{"formula": "hydroxylated monoclinic HfO2 (001) facet with 7.6 μ-OH groups per nm²", "case": "surface O atom (bonded to 2 Hf, and to Hf of the adsorbate; 0.1 Å below the adsorbate-free surface's top heavy atom; O-Hf 2.14 to 2.15 Å, O-adsorbate Hf 1.98 Å) beside the adsorbed product of the step O-H* + O-Hf(NEtMe)3* → (O)2Hf(NEtMe)2* + HNEtMe (earlier: Hf(NEtMe)4 binds at O-H and loses NEtMe as HNEtMe), coverage 0.95 per nm²", "xc": "HSE06 ΔSCF on r2SCAN+rVV10 geometries", "remark": "its lab check passed, but had no case like this; the product may have lower forms", "oxygen 1s ionisation energy referred to the adsorbate-free surface's vacuum level after calibration against a single measured line [eV]": 535.93, "binding energy offset of the oxygen 1s photoemission peak from the substrate's own peak [eV]": 0.62}
{"formula": "silanol-terminated SiO2 (α-cristobalite, (101) face) with 4.9 single ≡Si–OH sites per nm²", "case": "surface O atom (bonded to Si, and to Hf of the adsorbate; 0.3 Å below the adsorbate-free surface's top heavy atom) beside the adsorbed product of the step O-Hf(OMe)3* → O-HfH(OMe)2* + H2C=O (earlier: Hf(OMe)4 monomer binds at O-H and loses OMe as MeOH), coverage 0.61 per nm²", "xc": "r2SCAN ΔSCF on r2SCAN+rVV10 geometries", "remark": "its lab check passed, but had no case like this; the product may have lower forms", "oxygen 1s ionisation energy referred to the adsorbate-free surface's vacuum level after calibration against a single measured line [eV]": 537.16, "binding energy offset of the oxygen 1s photoemission peak from the substrate's own peak [eV]": -0.81, "initial-state contribution to the O 1s core-level shift relative to the substrate peak [eV]": -0.28, "O 1s final-state shift vs. the substrate line [eV]": -0.53}
{"formula": "amorphous Al2O3 with 7.2 OH per nm²", "case": "surface O atom (bonded to 3 Al; accepting an H bond from O; 2.9 Å below the adsorbate-free surface's top heavy atom) beside intact adsorbed GaMe3, coverage 0.90 per nm²", "xc": "HSE06 ΔSCF on r2SCAN+rVV10 geometries", "remark": "its lab check passed, but had no case like this; one small patch, and a learned potential made the glass; the surface is metastable, as it has a lower form; a bond of the surface opens", "oxygen 1s ionisation energy referred to the adsorbate-free surface's vacuum level after calibration against a single measured line [eV]": 535.90, "binding energy offset of the oxygen 1s photoemission peak from the substrate's own peak [eV]": -0.09}
{"formula": "bare amorphous InGaZnO4", "case": "surface O atom (bonded to H, Ga and In; 0.1 Å below the adsorbate-free surface's top heavy atom) beside reacted HF (split into F (on In and Zn) and H (on O)), coverage 0.86 per nm²", "xc": "HSE06 ΔSCF on r2SCAN+rVV10 geometries", "remark": "its lab check passed, but had no case like this; one small patch, and a learned potential made the glass; other products may be lower", "oxygen 1s ionisation energy referred to the adsorbate-free surface's vacuum level after calibration against a single measured line [eV]": 538.83, "binding energy offset of the oxygen 1s photoemission peak from the substrate's own peak [eV]": 2.78}
{"formula": "MIM structure with a monoclinic HfO2(010) dielectric and TiN(001) electrodes", "case": "O atom (bonded to 4 Hf at 2.18 to 2.65 Å; 2.1 Å from the defect's centre; 3.8 Å into the monoclinic HfO2(010) from the electrode's outer plane) at interstitial H (1.7 Å into the monoclinic HfO2(010) from the electrode's outer plane) in a stack", "xc": "PBEsol ΔSCF on r2SCAN geometries", "remark": "atoms' shifts narrowly missed their lab check; one small model of the interface; the stack has a lower, rebuilt form; includes a wider rearrangement of the stack; atoms move off their sites; the oxide's binding energies are probably too high", "BE(O 1s) from the Fermi level after calibration against a single measured line [eV]": 530.89}
{"formula": "bare Ir(111)", "case": "O atom (bonded to O, and to Ir of the surface; one of 2 alike) of intact adsorbed O2, coverage 0.98 per nm²", "xc": "PBEsol ΔSCF on r2SCAN+rVV10 geometries", "O 1s core-electron binding energy (CEBE) from E_F on a scale anchored to one measured line [eV]": 531.03}
{"formula": "monoclinic-phase HfO2(001) capacitor with TaN(001) electrodes", "case": "O atom (bonded to 3 Hf at 2.11 to 2.53 Å and 1 Ta at 2.23 Å; 2.2 Å into the monoclinic HfO2(001) from the electrode's outer plane) in a stack", "xc": "PBEsol ΔSCF on r2SCAN geometries", "remark": "atoms' shifts narrowly missed their lab check; one small model of the interface; the stack has a lower, rebuilt form; the oxide's binding energies are probably too high", "BE(O 1s) from the Fermi level after calibration against a single measured line [eV]": 531.97}
{"formula": "bare TiN(100)", "case": "O atom (in OH; bonded to H, and to Ti of the surface; donating an H bond to O; one of 2 alike) of reacted H2O2 (split into 2 × OH (on Ti)), coverage 0.86 per nm²", "xc": "PBEsol ΔSCF on r2SCAN+rVV10 geometries", "remark": "its lab check passed, but had no case like this; other products may be lower", "O 1s core-electron binding energy (CEBE) from E_F on a scale anchored to one measured line [eV]": 530.57}
{"formula": "O-precovered Ru(0001) (0.25 ML, hcp sites, 2×2)", "case": "surface O atom (bonded to C of the adsorbate; 1.9 Å above the adsorbate-free surface's top heavy atom) beside reacted CF (split into CO (with O from the slab, on Ru) and F (on Ru)), coverage 0.99 per nm²", "xc": "PBEsol ΔSCF on r2SCAN+rVV10 geometries", "remark": "its lab check passed, but had no case like this; other products may be lower", "O 1s core-electron binding energy (CEBE) from E_F on a scale anchored to one measured line [eV]": 531.83}
{"formula": "adsorbate-free Si(100) with buckled Si-Si dimers in a p(2×2) arrangement", "case": "O atom (bonded to S, and to Si of the surface) of intact adsorbed SOCl2, coverage 0.85 per nm²", "xc": "r2SCAN ΔSCF on r2SCAN+rVV10 geometries", "remark": "its lab check passed, but had no case like this; at best metastable, as a reacted form is lower; a bond of the surface opens; less sure, as electrons probably drifted into a level that the hole pulls down", "oxygen 1s ionisation energy referred to the adsorbate-free surface's vacuum level after calibration against a single measured line [eV]": 537.25}